First-principles data

Calculations on the (011) surface of Cu3O2(O2) (space group P-1) with r²SCAN+U+rVV10 yield a γ<sub>surf</sub> of 1.11 J m-2.

Calculations on Cs<sub>2</sub>CuBi (space group Cmcm) with DFT (PBEsol) yield a total magnetic moment per atom of 0.00 Bohr magnetons per atom.

Calculations on a neutral O monovacancy (VO) in Sr<sub>12</sub>Fe<sub>7</sub>WO<sub>28</sub> (space group P4mm) with r²SCAN+U yield a vacancy-induced change in total magnetic moment of 2 μ_B.

With hybrid DFT (HSE06), we obtain for AgInV<sub>2</sub>O<sub>7</sub> (space group C2) a calculated smallest valence-to-conduction band separation at the same k-point of 3.61 eV, a theoretical density of 4.67 g/cm^3 and a decomposition energy (negative if stable) of -9 meV atom⁻¹.